DFT results

At the RPBE on r2SCAN geometries level, scandium impurity atoms dissolved in ZrB2 (P6/mmm) (chemical-potential range limited by precipitation of the pure elements or by vacancies forming spontaneously, without other compounds as competing phases) (remark: the same calculation in r2SCAN missed its lab check; may not be converged with the cell's size; this route is in doubt) shows an equilibrium activation energy Q for diffusion via Zr vacancies in the Zr-rich limit, measured from its lowest-energy site of 10.91 eV and an activation energy for Zr-vacancy-mediated diffusion at equilibrium under B-rich conditions, referenced to the most stable site of 7.92 eV.